According to a collision-limit estimate on CCSD(T)//PBE0-D3(BJ), the gas-phase reaction SbCl3(py) → SbCl3 + pyridine (py: pyridine) (remark: not checked against measurements) has an upper-limit estimate of log10(k_∞ / s⁻¹) at T = 200 °C of 12.6. According to transition-state theory on optB88-vdW//r2SCAN+rVV10, the reaction O-H* + MoOCl4 → O-MoCl4(OH)* on a-SiO2 with a surface OH coverage of 4.1 per nm² (cell footprint 1.45 nm², gas pressure set to 10 Pa) (remark: r2SCAN+rVV10 missed its lab check on sticking probabilities; one patch of a glass that a learned potential made; the product can fall back, so it assumes a further step that takes 1 s; the product is barely a minimum; the slab has a lower form; with estimated vibrations) has a log10(net TOF / s⁻¹) at 150 °C, without competing reactions of -10.9, a log10(net TOF / s⁻¹) at 250 °C, without competing reactions of -11.5, a log10(net TOF / s⁻¹) at 350 °C, without competing reactions of -12.0 and a log10(net TOF / s⁻¹) at 450 °C, without competing reactions of -12.3. According to RPBE on r2SCAN+rVV10 geometries, one In atom on free-standing graphene with a six-atom hole (one ring) whose 6 rim atoms are replaced by N (remark: the same calculation in r2SCAN+rVV10 missed its lab check) has a binding energy at the most stable site, relative to the free atom (positive = bound) of 3.25 eV, an E_TS − E_free atom for penetration through the sheet of -2.85 eV, a lowest-energy-site energy with respect to an adatom on the pristine monolayer of -2.88 eV and a relative energy of the pass-through transition state (zero: adatom on pristine sheet) of -2.49 eV. According to HSE06, Ce-doped tetragonal Hf0.5Zr0.5O2 (P42/nmc) with 12.5% of the cation sites substituted (fully relaxed, single Hf14Zr14Ce4O64 SQS) (remark: the same calculation in r2SCAN+rVV10 missed its lab check) has a mean static dielectric constant at fixed strain of 64.2, a minimum principal value of the static relative permittivity tensor at fixed strain of 20.2, an intermediate principal static κ at fixed strain of 80.0 and a highest principal static k value at fixed strain of 92.2. According to HSE06 ΔSCF on r2SCAN geometries, an O atom (neighbours Ga at 1.83 Å (which has 4 O), In at 2.13 Å (5 O), In at 2.13 Å (5 O)) in low-density a-InGaZnO4 (ρ = 5.53 g/cm³) (defect-free, melt-quenched sample 4) (remark: not checked against measurements; a learned potential made the glass) has an O 1s core-level binding energy shift relative to the O average in the defect-free film of -0.35 eV. At the optB88-vdW//rev-vdW-DF2 level, the reaction Pt(MeCp)(CH2)(CH3)2* → Pt(MeCp)(CH3)2* + CH2* on Si-terminated PtSi(011) (axes b < a < c) (remark: this method puts whole depositions too far uphill) shows a surface reaction energy ΔE, each adsorbate in its own cell of -0.12 eV. At the PBE0-D3(BJ)/SMD//B3LYP-D4 with 12 explicit outer waters level, the reaction [Mn(OH)(H2O)5]²⁺ ⇌ [Mn(OH)2(H2O)4]⁺ + H⁺ in aqueous solution (remark: the same calculation in ωB97M-V/SMD missed its lab check; the method's mean absolute error on like measurements is 2.2 log units; a structure keeps a stray imaginary mode) shows an ionisation constant pKa at 25 °C of 2.5. At the r2SCAN+rVV10 level, NH2 adsorbed on Si0.5Ge0.5(100)-(2×1), with one Cl on each dimer atom (coverage 0.82 per nm², intact) (remark: not checked against measurements; distant slab atoms move, so it may depend on the cell's size; one random arrangement of the alloy; at best metastable, as a reacted form is lower in r2SCAN+rVV10; a bond of the surface opens) shows an adsorption energy, defined as E(adsorbate/surface) − E(surface) − E(free adsorbate) of -2.08 eV. According to r2SCAN+rVV10, one Ca atom on free-standing graphene with a divacancy whose 4 rim atoms are each terminated by one H (at the energy maximum along the penetration reaction coordinate) (remark: the spin state depends on the k-mesh) has a Hirshfeld-partitioned spin magnetization on Ca of 0.00 μB and a net spin moment of 0 μB. According to r2SCAN+rVV10, the band of the C-H stretch of CH3 bonded to N (the highest in wavenumber of 3 such; one mode per cell) at the reacting site after the step N-H* + HfCp(NMe2)3 → N-Hf(C5H5)(NMe2)2* + HNMe2 on β-Si3N4(0001) with 6.0 NH2 and 6.0 NH per nm² (1.5 nm² cell) (remark: such values missed their lab check in r2SCAN+rVV10; the product may have lower forms) has a harmonic frequency of 3160 cm⁻¹, an anharmonic wavenumber estimated from a Morse potential of 3038 cm⁻¹ and a vibrational wavenumber in the harmonic approximation with hydrogen exchanged for deuterium of 2332 cm⁻¹. At the r2SCAN+rVV10 level, the reaction Si-O + H2O → Si-OH + H-O of one molecule with one Si-O bond in amorphous silicon oxycarbide with 9% C and no H (modelled as Si42C10O64) (at one 1.67 Å bond picked for a low transition state, with the attacked Si bonded to 4 O, and the leaving O to 2 Si at an angle of 133° to the bond) (remark: not checked against measurements; the glass is a bond-switching model; other bonds change too) shows an E(pre-reaction complex) − E(empty glass) − E(free molecule) of -0.85 eV. At the LAK ΔSCF on r2SCAN geometries level, an N atom (bonded to 5 Ti at 2.06 to 2.15 Å; 2.4 Å from the defect's centre; in the electrode's outer plane against the amorphous HfO2) at Al on Hf's site (2.4 Å into the amorphous HfO2 from the electrode's outer plane) in a stack of junction of amorphous HfO2 and amorphous SiO2 between TiN(001) slabs with its oxygen content raised by 1.7 atoms per square nanometer (remark: atoms' shifts narrowly missed their lab check; one small model of the interface; includes a wider rearrangement of the stack) shows a ΔE_B(N 1s) relative to the same atom in the defect-free system of -0.13 eV.